| Compound | Space group | Theory | Volume [Å³/atom] |
|---|---|---|---|
| Ba2O6RuTb | No. 225 | r2SCAN meta-GGA | 15 |